First-principles data

TiPtAu (I4mm) by HSE06 => electronic density of states near the Fermi level (within about 0.4 eV) 0.303 states/eV per atom
CuAl7 (Cm), Pb(Al) defect (next to 8 Al and 4 Cu), 1 in 42 by PBEsol => electronic density of states near the Fermi level (within about 0.4 eV) 0.355 states/eV per atom